Simulation summary

Calculations on an adlayer of PhMe on Mo(110) (slab area 1.75 × 10⁻¹⁴ cm² per cell) with r2SCAN+rVV10//rev-vdW-DF2 (remark: not checked against measurements; a forced packing, past saturation) yield an E_ads per adsorbate at 2.9 nm⁻² (average, negative = bound) of -2.09 eV.
With optB88-vdW//rev-vdW-DF2, we obtain for C6H6 adsorbed on Ru(10-15) (slab area 1.69 × 10⁻¹⁴ cm² per cell) (remark: not checked against measurements) an E_ads per adsorbate at 0.6 nm⁻² (average, negative = bound) of -2.37 eV, an E_ads per adsorbate at 1.2 nm⁻² (average, negative = bound) of -2.35 eV, an E_ads per adsorbate at 1.8 nm⁻² (average, negative = bound) of -2.27 eV and an E_ads per adsorbate at 2.4 nm⁻² (average, negative = bound) of -2.22 eV.